First-principles data

DD-PBE0 on HSE06 geometries gives a vacancy of N next to interstitial H in wurtzite GaN (P63mc) (charge +1, spin 1/2, about Cs symmetry, nucleus: Ga with 1 H at 1.79 Å and 3 N at 1.90 to 1.93 Å, 3.43 Å from the atom with the most spin) (remark: this charge is never the stable one; the isotropic part lacks core polarization) an isotropic hyperfine parameter a(⁶⁹Ga) of 56.5 MHz and an axial hyperfine coupling constant b of ⁶⁹Ga (with A∥ = a + 2b) of 6.06 MHz.
DD-PBE0 on HSE06 geometries gives substitutional cobalt on the gallium site in beta-Ga2O3 (charge -1, spin 3/2, on the Ga site with 6 O at a mean 2.00 Å, about Cs symmetry, nucleus: Ga with 6 O at 1.89 to 2.12 Å, 3.02 Å from the atom with the most spin, mean of 2 alike) (remark: the isotropic part lacks core polarization) an isotropic hyperfine parameter a(⁶⁹Ga) of -4.88 MHz and an axial hyperfine coupling constant b of ⁶⁹Ga (with A∥ = a + 2b) of 0.58 MHz.
r²SCAN on HSE06 geometries predicts that Ga on Zn's site next to interstitial O in InGaZnO4 (P2/m) (Ga and Zn ordered in rows, charge 0, spin 1/2, about C1 symmetry, nucleus: Ga with 5 O at 1.82 to 2.25 Å, 4.21 Å from the atom with the most spin) (remark: this charge is never the stable one; the isotropic part lacks core polarization; in a test radical the isotropic part was over 25% off the all-electron value) has an isotropic hyperfine parameter a(⁶⁹Ga) of 24.4 MHz and an axial hyperfine coupling constant b of ⁶⁹Ga (with A∥ = a + 2b) of 2.64 MHz.